Task: estimate the PBEsol result for W2Ta5Mo (P4/mmm).
Answer: density of states within about 0.4 eV of the Fermi level 0.902 states/eV per atom and energy of mixing from WMo3 and WTa3 in the Fm-3m structure -60.96 meV/atom

Q: What does optB88-vdW give for Zn substituting for As (9-fold site) in CaPd6As4 (P-6m2) (1 in 12)?
A: The density of states within about 0.4 eV of the Fermi level is 0.490 states/eV per atom.

Q: What does PBEsol give for phosphorus replacing selenium (site 5 of 7) in Sn2V2SSe7 (Cm) (7.14% P-doped)?
A: The density of states within about 0.4 eV of the Fermi level is 0.538 states/eV per atom, the spin polarisation near the Fermi level is 27.43 %, the net spin moment of the cell is 1.425 μB and the largest spin moment on one atom is 0.863 μB.

Task: estimate the BLYP result for AlCu4Ag2 (R3m).
Answer: density of states within about 0.4 eV of the Fermi level 0.286 states/eV per atom

Q: What does HSE06+D3(BJ) give for bromine replacing selenium (site 2 of 5) in Pt5SSe5Te4 (P3m1) (1/15 substitution)?
A: The density of states within about 0.4 eV of the Fermi level is 0.265 states/eV per atom.

Q: What does r2SCAN+D3(BJ) give for Ni2PTe2 (P6_3/mmc)?
A: The density of states within about 0.4 eV of the Fermi level is 0.512 states/eV per atom.

Q: What does r2SCAN+SOC give for barium replacing calcium in Cu3CaS3 (R-3) (1/8 substitution)?
A: The density of states within about 0.4 eV of the Fermi level is 0.630 states/eV per atom.

Task: estimate the GAM result for Al substituting for Ge (next to 1 Si and 3 Sn) in Sn7Ge2Si5 (R3m) (1 in 6).
Answer: density of states within about 0.4 eV of the Fermi level 0.109 states/eV per atom

Task: estimate the optB88-vdW result for Pd5ScTe (P4/mmm).
Answer: density of states within about 0.4 eV of the Fermi level 0.438 states/eV per atom

Q: What does LDA give for 1T-HfTe2 (P-3m1)?
A: The density of states within about 0.4 eV of the Fermi level is 0.294 states/eV per atom.

Task: estimate the HSE06 result for a neutral vanadium antisite on the nickel site in CuNiV2 (P4/mmm) (36-site supercell).
Answer: density of states within about 0.4 eV of the Fermi level 0.715 states/eV per atom

Task: estimate the revTPSS result for copper replacing ruthenium in Ru2CaBGe2 (P4/mmm) (1/8 substitution).
Answer: density of states within about 0.4 eV of the Fermi level 0.365 states/eV per atom

Q: What does r2SCAN give for In2HgAgPd4Sc8 (P2/m)?
A: The density of states within about 0.4 eV of the Fermi level is 0.707 states/eV per atom and the energy of mixing from Sc4Pd2AgIn and Sc4Pd2HgIn in the R-3m structure is 0.370 meV/atom.

Q: What does BEEF-vdW give for TaCr3Cu2S8 (R-3m) (remark: not the ground state)?
A: The density of states within about 0.4 eV of the Fermi level is 0.231 states/eV per atom, the spin polarisation near the Fermi level is 44.39 % and the largest spin moment on one atom is 2.872 μB.

Q: What does HSE06 give for Co2PtNi9 (P-3m1)?
A: The density of states within about 0.4 eV of the Fermi level is 0.215 states/eV per atom, the spin polarisation near the Fermi level is -7.45 %, the largest spin moment on one atom is 2.154 μB and the energy of mixing from PtNi3 and CoNi3 in the Pm-3m structure is -74.50 meV/atom.

Q: What does optB88-vdW give for N substituting for Te (site 2 of 2) in mitrofanovite Pt3Te4 (R-3m) (1 in 16)?
A: The density of states within about 0.4 eV of the Fermi level is 0.393 states/eV per atom.

Q: What does PBEsol give for a neutral Sc vacancy in SrSc2In3 (P4/mmm) (24-atom cell)?
A: The density of states within about 0.4 eV of the Fermi level is 0.703 states/eV per atom.

Q: What does mBEEF give for PtCu3 (I4/mmm)?
A: The density of states within about 0.4 eV of the Fermi level is 0.364 states/eV per atom.

Q: What does PBEsol give for A15 PdV3?
A: The density of states within about 0.4 eV of the Fermi level is 1.339 states/eV per atom.

Q: What does HSE06 give for a neutral missing tungsten atom (next to 2 Mo and 6 Ta) in MoW6Ta5 (Immm) (24-site supercell)?
A: The density of states within about 0.4 eV of the Fermi level is 0.634 states/eV per atom.

Task: estimate the r2SCAN result for zinc replacing aluminum in AlNi4La2P3 (P-4m2) (1/4 substitution).
Answer: density of states within about 0.4 eV of the Fermi level 0.549 states/eV per atom

Task: estimate the r2SCAN result for In3S4 (P-1).
Answer: density of states within about 0.4 eV of the Fermi level 0.185 states/eV per atom

Task: estimate the HSE06 result for phosphorus replacing nitrogen (site 2 of 3) in Mo2Nb2CN3 (P2/m) (1/12 substitution).
Answer: density of states within about 0.4 eV of the Fermi level 0.213 states/eV per atom

Task: estimate the PBEsol result for nickel replacing iron (site 2 of 2) in PdPt5Fe4 (P4/mmm) (12.5% Ni-doped).
Answer: density of states within about 0.4 eV of the Fermi level 0.962 states/eV per atom, spin polarisation near the Fermi level -18.45 %, net spin moment of the cell 24.98 μB and largest spin moment on one atom 3.090 μB

Task: estimate the TASK result for B20 AlPt.
Answer: density of states within about 0.4 eV of the Fermi level 0.206 states/eV per atom

Task: estimate the LDA result for a neutral tin interstitial in SnScO2 (R-3m) (28-site supercell).
Answer: density of states within about 0.4 eV of the Fermi level 0.122 states/eV per atom

Task: estimate the LDA result for ZrY2Sb3 (I4/mmm).
Answer: density of states within about 0.4 eV of the Fermi level 0.408 states/eV per atom

Q: What does PBEsol give for Zn substituting for Al (next to 3 Ir, 2 Ni and 3 Rh) in IrRhNiAl3 (P3m1) (1 in 18)?
A: The density of states within about 0.4 eV of the Fermi level is 0.488 states/eV per atom.

Q: What does HSE06 give for Fe5B2Si (I4/mcm)?
A: The density of states within about 0.4 eV of the Fermi level is 0.292 states/eV per atom, the spin polarisation near the Fermi level is -34.18 % and the largest spin moment on one atom is 2.867 μB.

Q: What does r2SCAN give for a neutral missing scandium atom in Ni4ScMg (F-43m) (24-site supercell)?
A: The density of states within about 0.4 eV of the Fermi level is 0.902 states/eV per atom.

Q: What does r2SCAN give for Ni3CuAl4 (Im-3m)?
A: The density of states within about 0.4 eV of the Fermi level is 0.335 states/eV per atom.

Q: What does r2SCAN give for Cd substituting for Al in V6AlSn (Pm-3) (1 in 4)?
A: The density of states within about 0.4 eV of the Fermi level is 1.271 states/eV per atom.